α-cristobalite SiO$_{2}$(101) surface with 4.9 single silanol groups/nm², reaction O-AlMe2* + H2O2 → O-AlMe(OOH)* + CH4 (co-reactant's ligand exchange; following O-H* + AlMe3 → O-AlMe2* + CH4; the grafted Al is bonded to one O and one OH of the surface), 1.63 nm² supercell
functional: HSE06-D3(BJ)//r2SCAN+rVV10
remark: r2SCAN+rVV10 missed its lab check on barriers
E$_{a}$ (from the adsorbed state): 0.86 eV
E$_{TS}$ relative to the separated reactants: 0.07 eV
back-reaction barrier from the surface-bound products: 1.14 eV